First-principles data

harmonic transition-state theory on RPBE//rev-vdW-DF2 gives *SiFI₃ → *SiFI₂ + *I on TaSi₂(10-12) (Si-terminated) (remark: the surface itself rearranges) a log10 of the backward rate constant in s⁻¹ (300 °C, per site at unit coverages) of 0.8. rev-vdW-DF2 gives the reaction Sc(C2H5)Cp2* → ScCp2* + C2H5* on Al/Sc-terminated Al3Sc(111) (remark: this method missed its lab check; the saddle has no imaginary mode on a rigid slab) an activation barrier from the adsorbed reactant of 0.01 eV. DFT-r2SCAN predicts that interfacial O at coincident Ir(111)/TiN(001) (Ir replaced by a solute atom 0.4 Å from the interface, coverage one solute per 1.02 nm², 16 and 11 surface cells matched, relative rotation 4.3°, TiN strained 3.6% and 0.3%) (remark: not checked against measurements; an idealized interface, with no sites tried inside the TiN; the solute relaxes over 1 Å off that site) has a segregation energy from a substitutional site in bulk Ir (negative if bound) of -2.30 eV. HSE06 on r²SCAN+rVV10 geometries gives Ca-V codoped zincblende AlN with 4.17% and 2.08% of the cations replaced, respectively (unstressed, disorder represented by a single Al₄₅Ca₂VN₄₈ quasirandom cell) (remark: this method missed its lab check) a theoretical band gap (counting any defect levels) of 1.88 eV. r²SCAN+rVV10 gives the reaction [CH3S]* + Hf(NMe2)4 → NMe2* + [CH3S]Hf(NMe2)3 (Hf(NMe2)4 = tetrakis(dimethylamido)hafnium) at a full inhibitor layer of methanethiol (bound by MeSH → CH3S* + ½ H2; 6.3 per nm²) on clean Ru(0001) surface (slab cell with a surface area of 1.57 nm²) (remark: not checked against measurements) a transition-state energy (relative to the separated reactants) of 1.43 eV, an activation barrier (from the adsorbed state) of 2.16 eV, a reaction energy (from the separated reactants to the adsorbed products) of 1.16 eV and a reaction energy (from the separated reactants to the separated products) of 2.12 eV. r²SCAN+rVV10 gives orthorhombic Pca2₁ ZrO₂ ((011) film, +1% biaxial strain, single domain, axis 1 = long axis, axis 3 ∥ P (fluorite reference)) (remark: not checked against measurements) a piezoelectric constant e33 of -1.71 C/m², a piezoelectric constant e31 of -2.18 C/m², a piezoelectric constant e32 of -2.09 C/m², a piezoelectric constant e15 of -0.37 C/m² and a piezoelectric constant e24 of 0.69 C/m². DFT-r2SCAN predicts that N on O's site next to interstitial H in alpha-quartz SiO2 (space group P3221) (charge 0, C1 symmetry, atom: the defect's N, with 1 H and 2 Si as neighbours) has a single-atom (Einstein) wavenumber (stiffest axis, with all other atoms held) of 1040 cm-1, a single-atom (Einstein) wavenumber (middle axis, with all other atoms held) of 1017 cm-1 and a single-atom (Einstein) wavenumber (softest axis, with all other atoms held) of 364 cm-1. HISS predicts that Si dangling bond back-bonded to two Si and one O near the Al₂O₃/Si(001) interface (0.6 Å into the Si from interface 1, the upper (001) face of Si against Al2O3, total charge 0, reaction: Si• + H2O → Si-OH + H) (remark: one path at one site in one model; the released atom ends up bonded, not free; an end point may not be fully relaxed; more than one step, with one saddle converged; the path dips below its start; not checked against measurements) has a forward barrier of 0.42 eV. DFT-HSE06 predicts that a carbon-on-boron substitution in zinc blende BP (zero net charge, N↑ − N↓ = 1) (remark: from a small supercell, whose images affect the defect strongly) has a distance from C to P (the 4 nearest P) of 1.93 Å and a stretching force constant between C and P (the 4 nearest P) of 6.1 eV/Å². rev-vdW-DF2 predicts that chlorine adatom on free-standing single-layer 1T-SnSe₂ (remark: a carrier spreads over the cell; its spin or shape changed in this method; not checked against measurements) has a formation energy when neutral (from Cl2 gas) of 0.04 eV. B3LYP-D4/C-PCM predicts that the third intermediate in the aqueous cleavage of the Ti-O bond of Ti(OH)3-OSi(OH)3 (a cluster model of a silicate of Ti) by HF2⁻ (3 further explicit waters, etchant at 1 mol/L, a path on which the metal first binds the new group; at this point: with the bond whole and a new group other than water on the metal) has a Ti-O distance (bond to the leaving group) of 2.665 Å. PW6B95-D3(BJ)//ωB97X-D3(BJ) gives the gas-phase ligand exchange Ru(dmpd)2 + AlH3 → RuH(dmpd) + AlH2(dmpd) (dmpd: 2,4-dimethylpentadienyl) (remark: not checked against measurements) a reaction enthalpy at 298 K of 169.9 kJ/mol. harmonic transition-state theory on optB88-vdW//rev-vdW-DF2 predicts that the reaction of adsorbed cyclo[CH(O)CH₂CH₂CHCHCH₂CH₂CH] with adsorbed O to adsorbed cyclo[CCH₂CH₂CH(O)CHCH₂CH₂CH] and OH on Rh(211) (remark: the same calculation in rev-vdW-DF2 missed its lab check on barriers) has a log10 of the forward rate constant in s⁻¹ (200 °C, per site at unit coverages) of 1.5, a log10 of the forward rate constant in s⁻¹ (300 °C, per site at unit coverages) of 3.5, a log10 of the forward rate constant in s⁻¹ (400 °C, per site at unit coverages) of 4.9 and a log10 of the backward rate constant in s⁻¹ (300 °C, per site at unit coverages) of 0.4. r²SCAN+rVV10 gives As on Sb's site in zinc-blende InSb (space group F-43m) a Bader charge of the As atom (defect charge 0) of -0.80 e. r²SCAN on HSE06 geometries gives a vacancy of Ga next to interstitial H in zinc-blende GaAs (space group F-43m) (charge 0, spin 1, about Cs symmetry, nucleus: As with 4 Ga at 2.45 to 2.47 Å, 4.04 Å from the atom with the most spin, mean of 2 alike) (remark: the ground state is unsure; the isotropic part lacks core polarization; in a test radical the isotropic part was over 25% off the all-electron value) an isotropic ⁷⁵As hyperfine coupling a of 8.56 MHz and an axial ⁷⁵As hyperfine coupling b (A∥ = a + 2b) of 8.46 MHz. B2GP-PLYP-D3(BJ)//ωB97X-D3(BJ) gives the gas-phase dissociative electron attachment e⁻ + dmbd → CH3CCH2⁻ + CH3CCH2 (parent molecule: 2,3-dimethyl-1,3-butadiene) (remark: not checked against measurements) a thermochemical threshold energy at 0 K of 4.02 eV.